Computed values

When the chlorine-on-oxygen substitutional defect in amorphous indium-gallium-zinc oxide (In:Ga:Zn molar ratio of 1:1:4) (Fermi level at the conduction band minimum, against ½Cl2 and ½O2) is calculated with HSE06 (relaxed in HSE06) (remark: a learned potential made the glass; not checked against measurements; some of its traps are shallow in r2SCAN, and may ionise in a larger cell), the standard deviation of the formation energy over sites, charge state -1 is 0.61 eV.

We ran DD-PBE0 on an O vacancy that has trapped two H in amorphous In–Ga–Zn oxide of composition In:Ga:Zn = 10:1:1 (Fermi level at the conduction band minimum, against ½O2 and ½H2) (remark: a learned potential made the glass; not checked against measurements) and found that its standard deviation of the formation energy over sites, charge state +2 is 0.46 eV and its standard deviation of the formation energy over sites, charge state 0 is 0.40 eV.

We ran HISS on an O vacancy holding one H in amorphous Ga-Zn oxide (Ga:Zn = 5:1) (Fermi level at the conduction band minimum, against ½O2 and ½H2) (remark: a learned potential made the glass; not checked against measurements) and found that its standard deviation of the formation energy over sites, charge state +1 is 0.43 eV and its standard deviation of the formation energy over sites, charge state -1 is 0.44 eV.

When an O vacancy that has trapped two H in amorphous In–Ga–Zn oxide of composition In:Ga:Zn = 5:1:3 (Fermi level at the conduction band minimum, against ½O2 and ½H2) is calculated with HSE06 (remark: a learned potential made the glass; not checked against measurements), the standard deviation of the formation energy over sites, charge state +2 is 0.33 eV and the standard deviation of the formation energy over sites, charge state 0 is 0.59 eV.

We ran DD-PBE0 on N on O's site in amorphous In-Ga-Zn oxide (In:Ga:Zn = 5:1:6) (Fermi level at the conduction band minimum, against ½N2 and ½O2) (remark: a learned potential made the glass; not checked against measurements, and a related check on crystals missed) and found that its standard deviation of the formation energy over sites, charge state +1 is 0.50 eV and its standard deviation of the formation energy over sites, charge state -1 is 0.30 eV.

When the chlorine-on-oxygen substitutional defect in amorphous indium-gallium-zinc oxide (In:Ga:Zn molar ratio of 3:2:1) (Fermi level at the conduction band minimum, against ½Cl2 and ½O2) is calculated with DD-PBE0 (remark: a learned potential made the glass; not checked against measurements), the standard deviation of the formation energy over sites, charge state +1 is 0.65 eV.

When oxygen vacancy in amorphous In–Ga–Zn–O (In:Ga:Zn = 4:2:3) (Fermi level at the conduction band minimum, against ½O2) is calculated with DD-PBE0 (remark: a learned potential made the glass; not checked against measurements; some of its traps are shallow in r2SCAN, and may ionise in a larger cell), the standard deviation of the formation energy over sites, charge state 0 is 0.34 eV.

We ran HSE06 on interstitial Cl in amorphous Ga-Zn oxide (Ga:Zn = 1:5) (Fermi level at the conduction band minimum, against ½Cl2) (remark: a learned potential made the glass; not checked against measurements) and found that its standard deviation of the formation energy over sites, charge state -1 is 0.33 eV.

When the O-site F dopant in a-InGaZnO<sub>4</sub> (270 K/ps quench) (Fermi level at the conduction band minimum, against ½F2 and ½O2) is calculated with HSE06 (relaxed in HSE06) (remark: a learned potential made the glass; not checked against measurements), the standard deviation of the formation energy over sites, charge state +1 is 0.36 eV.

When an O vacancy holding two H in amorphous In-Zn oxide (In:Zn = 1:1) (Fermi level at the conduction band minimum, against ½O2 and ½H2) is calculated with DD-PBE0 (remark: a learned potential made the glass; not checked against measurements), the standard deviation of the formation energy over sites, charge state +2 is 0.22 eV and the standard deviation of the formation energy over sites, charge state 0 is 0.48 eV.

We ran r2SCAN on the V_O+H complex in a-GaZnO with Ga:Zn = 2:1 (Fermi level at the conduction band minimum, against ½O2 and ½H2) (remark: a learned potential made the glass; not checked against measurements; some of its traps are shallow in r2SCAN, and may ionise in a larger cell) and found that its standard deviation of the formation energy over sites, charge state -1 is 0.44 eV.

We ran DD-PBE0 on N on O's site in amorphous In-Ga oxide (In:Ga = 1:2) (Fermi level at the conduction band minimum, against ½N2 and ½O2) (remark: a learned potential made the glass; not checked against measurements, and a related check on crystals missed) and found that its standard deviation of the formation energy over sites, charge state +1 is 0.47 eV and its standard deviation of the formation energy over sites, charge state -1 is 0.43 eV.

We ran HSE06 on H at an interstitial site in amorphous In-Ga oxide (In:Ga = 1:1 at. ratio) (Fermi level at the conduction band minimum, against ½H2) (remark: a learned potential made the glass; not checked against measurements) and found that its standard deviation of the formation energy over sites, charge state +1 is 0.25 eV and its RMS deviation of the formation energy from its site average (q = -1, q = -1 limited to hydride configurations) is 0.23 eV.

When oxygen vacancy in amorphous In–Ga–Zn–O (In:Ga:Zn = 2:1:3) (Fermi level at the conduction band minimum, against ½O2) is calculated with HSE06 (remark: a learned potential made the glass; not checked against measurements), the standard deviation of the formation energy over sites, charge state +2 is 0.66 eV.

We ran HISS on an O vacancy holding two H in amorphous In-Ga oxide (In:Ga = 2:1) (Fermi level at the conduction band minimum, against ½O2 and ½H2) (remark: a learned potential made the glass; not checked against measurements) and found that its standard deviation of the formation energy over sites, charge state +2 is 0.41 eV and its standard deviation of the formation energy over sites, charge state 0 is 0.22 eV.

We ran r2SCAN on the fluorine-on-oxygen substitutional defect in amorphous indium-gallium-zinc oxide (In:Ga:Zn molar ratio of 4:1:1) (Fermi level at the conduction band minimum, against ½F2 and ½O2) (remark: a learned potential made the glass; not checked against measurements; some sites trap no further electrons) and found that its standard deviation of the formation energy over sites, charge state +1 is 0.26 eV.

When nitrogen substituting for oxygen in amorphous In<sub>2</sub>O<sub>3</sub> (Fermi level at the conduction band minimum, against ½N2 and ½O2) is calculated with r2SCAN (remark: a learned potential made the glass; not checked against measurements, and a related check on crystals missed; a single hole may be bound too weakly), the standard deviation of the formation energy over sites, charge state 0 is 0.24 eV.

When Cl at an interstitial site in amorphous In-Zn oxide (In:Zn = 1:2 at. ratio) (Fermi level at the conduction band minimum, against ½Cl2) is calculated with HSE06 (relaxed in HSE06) (remark: a learned potential made the glass; not checked against measurements), the standard deviation of the formation energy over sites, charge state -1 is 0.26 eV.

We ran r2SCAN on interstitial Cl in amorphous In-Ga-Zn oxide (In:Ga:Zn = 1:3:6) (Fermi level at the conduction band minimum, against ½Cl2) (remark: a learned potential made the glass; not checked against measurements) and found that its standard deviation of the formation energy over sites, charge state -1 is 0.25 eV.

We ran HISS on one F atom replacing one O atom in amorphous In-Ga oxide (In:Ga atomic ratio 1:5) (Fermi level at the conduction band minimum, against ½F2 and ½O2) (remark: a learned potential made the glass; not checked against measurements) and found that its standard deviation of the formation energy over sites, charge state +1 is 0.52 eV.

We ran HISS on F on O's site in amorphous In-Zn oxide (In:Zn = 2:1) (Fermi level at the conduction band minimum, against ½F2 and ½O2) (remark: a learned potential made the glass; not checked against measurements; only 8 of 16 sites gave a value; the sites that gave a value needn't be typical; some sites trap no further electrons; some of its traps are shallow in r2SCAN, and may ionise in a larger cell) and found that its standard deviation of the formation energy over sites, charge state -1 is 0.61 eV.

When interstitial O in amorphous In-Ga-Zn oxide (In:Ga:Zn = 3:1:2) (Fermi level at the conduction band minimum, against ½O2) is calculated with r2SCAN (remark: a learned potential made the glass; not checked against measurements, and a related check on crystals missed), the standard deviation of the formation energy over sites, charge state 0 is 0.23 eV and the standard deviation of the formation energy over sites, charge state -2 is 0.27 eV.

We ran HISS on a-In-Ga-Zn-O (In:Ga:Zn = 1:1:2) containing an H_i defect (Fermi level at the conduction band minimum, against ½H2) (remark: a learned potential made the glass; not checked against measurements) and found that its standard deviation of the formation energy over sites, charge state +1 is 0.24 eV and its RMS deviation of the formation energy from its site average (q = -1, q = -1 limited to hydride configurations) is 0.32 eV.

We ran DD-PBE0 on H at an interstitial site in amorphous In-Zn oxide (In:Zn = 1:5 at. ratio) (Fermi level at the conduction band minimum, against ½H2) (remark: a learned potential made the glass; not checked against measurements) and found that its standard deviation of the formation energy over sites, charge state +1 is 0.20 eV and its RMS deviation of the formation energy from its site average (q = -1, q = -1 limited to hydride configurations) is 0.37 eV.